At the ωB97M-V without VV10//ωB97X-D3(BJ) level, gaseous WH2 (name: tungsten dihydride) (remark: not checked against measurements) shows a static electronic polarizability (α_xx + α_yy + α_zz)/3 of 8.40 Å³.
According to PBEsol, the open step along [11-2] on the (111) surface of Al3Sc (L12 structure, unreconstructed, one layer high, from the vicinal (243) surface with terraces 8.6 Å wide, second lowest-energy edge termination in PBEsol at midway chemical potentials, whose least coordinated atom is Al with 6 neighbours, with 0.33 fewer Sc atoms per period than the crystal and its terraces would have) has a reduction in step energy per period due to relaxation of 69 meV, a number of extra broken bonds per step period relative to the terraces (3.46 Å cutoff) of 8, a period along the step edge of 9.98 Å and a height of the surface step of 2.35 Å.
According to vdW-DF2, SiI₄(ads) on clean W(110) (coverage 0.88 per nm², reacted: split into Si (on W) and 4 × I (on W), 4 I-Si bonds opened) has a shortest bond from adsorbate Si to surface W of 2.49 Å.
At the r2SCAN level, an O atom (bonded to 2 In and 2 Zn; 3.56 Å from the defect) at interstitial H (charge -1; as a hydroxyl; nearest metals Ga at 2.5 Å, In at 2.6 Å, In at 2.8 Å, In at 2.8 Å and In at 3.1 Å) in a-InGaZnO₄ at a low density of 5.24 g/cm³ (remark: such values missed their lab check; a learned potential made the glass; metals trap two of the electrons, and in HSE06 such forms are almost never as stable as charge +1) shows an electric quadrupole coupling constant C_Q of the O-17 nucleus of 1.79 MHz and a η_Q of 0.48.
According to PBEsol + Boltzmann transport with a constant mean free path, perovskite-type ScRh₃B (r2SCAN structure) (remark: not checked against measurements) has a transverse ordinary magnetoresistance Δρ/ρ_0 (three-axis mean, B × mean free path = 100 T·nm) of 0.94 %, a transverse ordinary magnetoresistance Δρ/ρ_0 (three-axis mean, B × mean free path = 1000 T·nm) of 26 %, a relative resistivity change from orbital motion in a longitudinal magnetic field, averaged over three axes at Bℓ = 100 T nm of 0.74 % and a relative resistivity change from orbital motion in a longitudinal magnetic field, averaged over three axes at Bℓ = 1000 T nm of 20 %.
At the ωB97M-V/SMD//B3LYP-D4 level, the aqueous Si(NH₂)₃-N(CH₃)SiH₃ + F⁻ reaction (Si–N cleavage, SiCN cluster model) (3 further explicit waters, etchant at 1 mol/L, associative path) (remark: this method missed its lab check) shows an electronic energy of the pre-reaction complex with respect to the separated reactants of -42.3 kJ mol⁻¹, a ΔE_elec of TS1 (Si-F formation) vs. separated reactants of -8.5 kJ mol⁻¹, a first-intermediate (adduct) electronic energy relative to the free reactants of -33.4 kJ mol⁻¹, an electronic energy ΔE of the second TS (transfer of H) measured from the separated reactants of -1.0 kJ mol⁻¹, a ΔE_elec of INT2 (adduct) vs. separated reactants of -12.2 kJ mol⁻¹ and an electronic energy of the third transition state (Si–N bond breaking) with respect to the separated reactants of 1.5 kJ mol⁻¹.
At the r²SCAN with HSE06 band edges level, Co(Al) in AlN (aluminium nitride) (remark: this method missed its lab check on levels) shows a zero-phonon line for electron capture in charge state 0 of 3.11 eV, a relaxation energy E_rel (electron capture, initial charge 0) of 0.59 eV, an average phonon energy for electron capture in charge state 0 of 88 meV, a HR factor S, lower limit (e⁻ capture, charge state 0) of 6.7, a classical barrier for electron capture by multiphonon emission at a center of charge 0 of 2.70 eV and a free-to-bound emission linewidth at room temperature (electron capture in charge state 0) of 0.56 eV.
According to transition-state theory on rev-vdW-DF2//r²SCAN+rVV10, MoO2Cl2 adsorbed on a full inhibitor layer of trimethoxy(phenyl)silane (bound by SiPh(OMe)3 → SiC8H11O2* + CH3O*; 1.1 per nm²), less one molecule per cell, on pristine TiN(100) (1.78 nm² cell, gas at 10 Pa) (remark: not checked against measurements; with estimated vibrations) has a log10 θ_eq of the intact molecule at 400 °C, neglecting reactions of 0.0.